Crystal  Space group  System  Theory  Remark  Result
Co<sub>8</sub>Ge  I4/mmm  neutral vacancy on the cobalt sublattice (next to 11 Co and 1 Ge), 27-atom host supercell, Ge-rich regime  MACE-MPA-0 (machine-learned potential)  -  energy of formation 1.54 eV
Ba<sub>3</sub>Ag<sub>2</sub>Sn<sub>2</sub>  C2/m  (010) face, film 7.4 angstroms in thickness  r2SCAN+SOC  doubtful: it includes the strain energy of another functional's geometry  surface energy 0.66 J m-2